First-principles data

HSE gives Fe3Co2Pt4Ni (space group Pmm2) (remark: doubtful: it includes the strain energy of another functional's geometry) a formation energy of -0.42 eV/atom.